DFT results

* Mg4Pd6SbAs (space group C2/m, no. 12): r2SCAN meta-GGA mean distance from Sb to its 8 nearest neighbours 2.788 Å, mean distance from As to its 8 nearest neighbours 2.716 Å
* Na4Mg2Zn2Sb3As (space group Fmm2, no. 42): HSE06 hybrid DFT mean distance from Sb to its 8 nearest neighbours 2.986 Å